Computed values

* LiGaAsCl (I2_12_12_1, no. 24), (010) in-plane biaxial strain of +2%: GGA-PBE strain perpendicular to the (010) plane -1.641 %